DFT results

We ran DFT (PBEsol) on HfTi2Ga [Pmmm] and found that its electron-phonon resistivity at 300 K is 41 micro-ohm cm.

When CaPt6B2 [P6/mmm, No. 191] is calculated with DFT (PBEsol), the electron-phonon resistivity at 300 K is 8 micro-ohm cm.

We ran DFT (PBEsol) on ZrPt2Ag [I4/mmm, No. 139] and found that its electron-phonon resistivity at 300 K is 9 micro-ohm cm.

When MoNbNi [Ima2, No. 46] is calculated with r2SCAN meta-GGA, the electron-phonon resistivity at 300 K is 65 micro-ohm cm.

When HfTa2Zr3N6 [P-6m2, No. 187] is calculated with r2SCAN meta-GGA, the electron-phonon resistivity at 300 K is 52 micro-ohm cm.

We ran DFT (PBEsol) on VTa4 [R-3m, No. 166] and found that its electron-phonon resistivity at 300 K is 23 micro-ohm cm.

We ran DFT (PBEsol) on CaMg [Pm-3m] (on the lattice of CaZn) and found that its electron-phonon resistivity at 300 K is 11 micro-ohm cm.

We ran DFT (PBEsol) on TiNi2P2 [P-3m1, No. 164] and found that its electron-phonon resistivity at 300 K is 21 micro-ohm cm.